| compound | symmetry | system | functional | remark | Ti 2p BE shift referenced to the titanium-on-hafnium defect with charge 0 [eV] | initial-state Ti 2p binding-energy shift with respect to the Ti_Hf defect with charge 0 [eV] | core-hole screening contribution to the Ti 2p binding-energy shift with respect to substitutional Ti_Hf with charge 0 [eV] |
|---|---|---|---|---|---|---|---|
| HfZrO4 (hafnium zirconium oxide) | Pc | defect pair of Y replacing Hf and Ti replacing Hf, polar orthorhombic phase, Hf and Zr in alternate (001) planes, charge -1, atom: Ti with 7 O at 1.82 to 2.50 Å, part of the defect | r2SCAN ΔSCF | such values missed their lab check, which had only other elements | -0.26 | -0.34 | 0.08 |